Calculated properties

Q: What does r2SCAN+D3(BJ) give for Hg2ZnSTe2 (P3m1)?
A: The wavenumber of the lowest-lying optical phonon at the Brillouin zone centre (negative if imaginary) is 11.73 cm⁻¹.

Q: What does MACE-MPA-0 (machine-learned potential) give for CuAu-ordered In$_{0.5}$Ga$_{0.5}$Sb (+1.2% uniaxial deformation along [100])?
A: The volume per atom is 33 Å^3/atom.

Task: estimate the PBEsol result for an atomically thin sheet of Ga2SSeTe (remark: doubtful).
Answer: E$_{vac}$ − E$_F$ 5.2 eV

Task: estimate the HSE06@PBE result for Rb$_2$Mg$_2$SbBi (P4mm) (+1% uniaxial deformation along [001]).
Answer: calculated minimum direct band gap 1.213 eV

Q: What does PBEsol+SOC give for rock salt indium monoselenide?
A: The electronic density of states near the Fermi level (within about 0.2 eV) is 0.482 states/eV per atom.

Q: What does PET-MAD-S 1.6 (machine-learned potential) give for MgHg3S4 (Amm2) (remark: without LO-TO splitting)?
A: The maximum zone-center phonon frequency (no LO-TO splitting) is 331 cm⁻¹.

Task: estimate the SevenNet-l3i5 (machine-learned potential) result for magnesium zinc oxide (Mg$_6$ZnO$_7$) (C2/m) (remark: without LO-TO splitting).
Answer: maximum zone-center phonon frequency (no LO-TO splitting) 591 cm⁻¹

Task: estimate the PW91 result for chromium iron boride (CrFeB$_4$) (P$\bar{6}$m2) (-2% uniaxial deformation along [1$\bar{1}$00]).
Answer: electronic density of states near the Fermi level (within about 0.2 eV) 0.466 states/eV per atom

Task: estimate the r2SCAN result for Li$_2$PbSb$_2$O$_7$ (I4/mmm).
Answer: m$_e$* 0.43 m0

Task: estimate the PBE result for tantalum oxide (Ta$_6$O) (C2/m) ((001) biaxial strain, ε$_∥$ = -3%, ε$_⊥$ = 0).
Answer: electronic density of states near the Fermi level (within about 0.2 eV) 0.511 states/eV per atom

Q: What does MACE-MPA-0 (machine-learned potential) give for RbGaSiO4 (P63)?
A: The volume per atom is 16 Å^3/atom.

Q: What does PBE+D3(BJ) give for TaMo2ReS8 (#25) (+1% biaxial strain parallel to (010)) (remark: doubtful)?
A: The m$_e$* is 0.67 m0.